compound  symmetry  case  theory  remark  result
low-density a-InGaZnO4 (ρ = 5.53 g/cm³)  -  O atom (bonded to 2 In and 1 Ga; 3.70 Å from the defect) at an O vacancy (charge 0; the missing O was bonded to 2 In and 1 Ga; nearest metals In at 1.9 Å, In at 2.0 Å, Ga at 2.9 Å, Zn at 3.9 Å and Zn at 4.0 Å)  HSE06 on r²SCAN geometries  such values missed their lab check; a learned potential made the glass  ¹⁷O NMR quadrupolar coupling parameter C_Q 5.38 MHz
OH-terminated amorphous SiO2 (4.1 OH nm⁻²)  -  reaction O-[C3H9Si]* + Hf(NEtMe)4 → O-Hf(NEtMe)3* + [C3H9Si]NEtMe (Hf(NEtMe)4 = tetrakis(ethylmethylamido)hafnium) at a full inhibitor layer of (dimethylamino)trimethylsilane (bound by SiMe3(NMe2) + H* → SiC3H9* + C2H7N; 2.8 per nm²), less one molecule per cell,, 1.45 nm² supercell  ωB97M-V//r²SCAN+rVV10  not checked against measurements; one patch of a glass that a learned potential made; other bonds change too; the slab has a lower form  reaction energy including product desorption, relative to the separated reactants -2.29 eV
electron-attachment-induced fragmentation of vapor-phase SeF4 into SeF3⁻ and neutral F  -  -  CCSD(T)//ωB97X-D3(BJ)  not checked against measurements  0 K thermochemical limit for the reaction 0.76 eV
O-vacancy defect near the interface between HfO2 and Si(001)  -  depth 5.2 Å in a-HfO2 from interface 2, the lower face of Si(001), with 3 Hf nearest neighbours  DFT (r2SCAN)  one site in one model; one charge is only metastable; the glass itself may hold the carrier; the same calculation in HSE06 missed its lab check  E_t − E_v (+1/0), Si 0.94 eV
polar orthorhombic (Pca21) HfO2 with Dy on 6.25% of the cation sites and compensating vacancies on 1.56% of the O sites  -  stress-free, one quasi-random Hf30Dy2O63 cell, single domain, axis 1 the long one and 3 along the polarization as counted from fluorite  DFT (LDA)  not checked against measurements  stiffness tensor element c44 90 GPa; stiffness tensor element c55 89 GPa; stiffness tensor element c66 127 GPa
CoCl + CH3Cl abstraction channel of the gas-phase CoCl2 + CH3 reaction  -  -  CCSD(T)//ωB97X-D3(BJ)  the same calculation in ωB97M-V missed its lab check on transition metals' reaction enthalpies; a large T1 diagnostic  298 K reaction enthalpy 71.3 kJ mol⁻¹
amorphous indium zinc oxide with an atomic In:Zn ratio of 5:1  -  Zn atom (bonded to 4 O; 2.86 Å from the defect) at an O vacancy holding two H (charge 0; as two H on metals; the missing O was bonded to 4 In and 1 Zn; nearest metals Zn at 1.7 Å, In at 2.4 Å, In at 2.6 Å, In at 2.7 Å and In at 2.7 Å)  LAK on r²SCAN geometries  such values missed their lab check; a learned potential made the glass  ⁶⁷Zn quadrupolar coupling constant C_Q -21.4 MHz
PtSi  Pnma  (100) facet, outer planes as cut: Pt/Pt/Si/Si at depths of 0.0/0.1/1.0/1.9 Å, axes: 5.7 × 3.6 × 6.0 Å  RPBE//rev-vdW-DF2  not checked against measurements  E_surf (at mid-range chemical potentials) 1.45 J/m^2
product complex (PC) for the ligand exchange In(CH3)3(g) + AlCl3(g) → In(CH3)2Cl(g) + Al(CH3)Cl2(g)  -  spin multiplicity 1  ωB97X-D3(BJ)  -  entropy with respect to the infinitely separated reactants (298 K, 1 bar) -169.8 J/(mol K); r(In–Cl) for the extra bond linking the two reactants 2.59 angstrom; MBO(In–Cl) for the additional bond between reactants 1 and 2 0.41; net Hirshfeld charge on the first reactant moiety 0.14 e
the aqueous cleavage of the Si-N bond of Si(OSiH3)(NH2)2-NHSiH3 (a cluster model of silicon oxynitride) by H3PO4  -  3 further explicit waters, etchant at 1 mol/L, associative path  ωB97M-V/C-PCM//B3LYP-D4  this method missed its lab check; the change with temperature is unreliable; probably overstates the barrier, as another protonated group would leave first; ωB97M-V's Si-N barriers are far below those from measured etch rates  log10 k (Eyring, per bond, k in s⁻¹, 80 °C, 1 M etchant) 4.5; log10 k (Eyring, per bond, k in s⁻¹, 160 °C, 1 M etchant) 5.7
Si  -  S on a lattice site, +2 charge state, 1 × 10²⁰ defects per cm³, excluding phonon scattering by free carriers  PBEsol (partly with r²SCAN force constants) + T-matrix and Boltzmann transport  the same calculation in r2SCAN missed its lab check on dopants that give free carriers; from a small supercell, whose images affect the defect strongly  phonon thermal conductivity at 200 K 176 W/m·K; phonon thermal conductivity at 400 K 76.6 W/m·K; phonon thermal conductivity at 600 K 48.9 W/m·K
oxygen vacancy with 2 incorporated hydrogen atoms near the interface of amorphous SiO2 on amorphous InGaZnO4  -  1.6 Å from interface 1 on the amorphous SiO2 side  DFT (r2SCAN)  one site in one model; the passivant doesn't stay bonded at the defect; includes a wider rearrangement of the stack; its depth differs with its charge; not checked against measurements  reaction energy for defect passivation using H2 molecules as source or sink of atoms, Fermi level at the middle of the amorphous InGaZnO4 band gap (exothermic negative) -2.50 eV
HfZrO4  Pc  Fe on Hf's site, polar orthorhombic phase, Hf and Zr in alternate (001) planes, charge +2, spin 2, about C1 symmetry, nucleus: O with 1 Fe at 1.79 Å, 1 Zr at 2.53 Å and 1 Hf at 2.78 Å, 1.79 Å from the atom with the most spin  hybrid DFT (HSE06)  a lower, rearranged state exists; the ground state is unsure  ¹⁷O HFC principal value A_ii (lowest in magnitude) -2.88 MHz; principal component of A(¹⁷O) with the second-largest magnitude 16.8 MHz; largest-magnitude principal value of the ¹⁷O hyperfine tensor -64.8 MHz; core spin-polarisation contribution to A_iso(¹⁷O) 26.5 MHz
ZnEt2 adsorbed on a free monolayer of MoS2  -  adsorbed as the whole molecule, 0.72 per square nanometre  rev-vdW-DF2//r²SCAN+rVV10  not checked against measurements  adsorption energy (negative if bound) -0.47 eV
an extra Ru atom in amorphous Al2SiO5  -  charge -1, Fermi level at mid-gap, mean over cells' lowest sites  DFT (r2SCAN)  not checked against measurements; a learned potential made the glass  insertion energy relative to bulk Ru 4.80 eV; dissolution energy with respect to a free Ru atom -1.47 eV
the reaction SiH2I2* → SiH2I* + I* on Si-terminated CoSi2(111) precovered with 16.1 Si per nm²  -  1.12 nm² cell  rev-vdW-DF2  not checked against measurements  reaction energy for separately adsorbed reactants and products -1.07 eV
gas-phase reaction HfF3 → HfF2 + F  -  -  a collision-limit estimate on PBE0-D3(BJ)  not checked against measurements  upper-bound log10 k(p→∞) at 200 °C, with k in s⁻¹ -54.9; upper-bound log10 k(p→∞) at 300 °C, with k in s⁻¹ -42.4; upper-bound log10 k(p→∞) at 400 °C, with k in s⁻¹ -33.7
clean RuAl(110) surface  -  C atom (bonded to 3 H and C; one of 3 alike) of intact adsorbed AlEt3, θ = 1.00 nm⁻²  PBEsol ΔSCF on r²SCAN+rVV10 geometries  its lab check passed, but had no case like this  C 1s core-level binding energy (CLBE, Fermi-level reference, aligned to one measured peak) 284.12 eV
the aqueous cleavage of the Ge-N bond of Ge(OH)3-NHGe(OH)3 (a cluster model of the oxidised surface of a nitride of Ge) by H2O2 (keeping its O-O bond)  -  3 further explicit waters, etchant at 1 mol/L, associative path  r²SCAN-D4/SMD//B3LYP-D4  this method missed its lab check; in ωB97M-V/SMD it lies below a neighboring minimum, so is no barrier from that side  ΔG at 25 °C from the separated reactants to the first transition state (Ge–O bond formation with hydrogen transfer) 25.4 kJ mol⁻¹
otherwise clean 2×1 Si0.5Ge0.5(001)  -  reaction H* + H* → H2(g) (recombinative desorption) at the two atoms of one dimer (Si-H and Si-H), 2.46 nm² surface cell  HSE06-D3(BJ)//r²SCAN+rVV10  r2SCAN+rVV10 missed its lab check on barriers; one random arrangement of the alloy  activation energy barrier (E_a) 2.42 eV; barrier for the back reaction of the adsorbed products 0.55 eV
clean Cu(111)  -  reaction PhCOOH → C7H5O2* + H* (by C-H scission; PhCOOH = benzoic acid), 0.88 nm² supercell  optB88-vdW//r²SCAN+rVV10  not checked against measurements  reaction energy to the adsorbed products, relative to the separated reactants 0.43 eV
C  Fd-3m  interstitial C next to interstitial C, in its lowest form at each charge  DD-r²SCAN  -  lowest eigenvalue of the elastic dipole tensor in charge state -1, with the Fermi level at the VBM (positive for lattice expansion) 32.0 eV; intermediate principal value of the elastic dipole tensor (positive = expansive) for charge state -1, Fermi level at the VBM 59.8 eV; highest principal component of the elastic dipole tensor, P_max (charge state -1, Fermi level at the valence band maximum, positive for expansion of the host) 92.5 eV
intermediate species in the vapor-phase ligand exchange of ScCl3 with BH3 producing ScHCl2 and BH2Cl  -  singlet spin state, old bonds retained alongside the new  ωB97M-V//ωB97X-D3(BJ)  not checked against measurements  H(298 K) − ΣH(free reactants, 298 K) -112.1 kJ mol⁻¹
the reaction CHCCHCHC* → CHCCH* + CHC* on N-terminated ε-TaN(10-11)  -  -  harmonic transition-state theory on optB88-vdW//rev-vdW-DF2  the same calculation in rev-vdW-DF2 missed its lab check on barriers; the barrier may be far too high, as the path may not begin at the reactant's lowest pose  log10(k_1/s⁻¹), forward step, T = 200 °C -1.9; log10(k_1/s⁻¹), forward step, T = 300 °C 0.7; log10(k_1/s⁻¹), forward step, T = 400 °C 2.5; log10 k_b (s⁻¹ per site, unit coverages) at 300 °C -1.6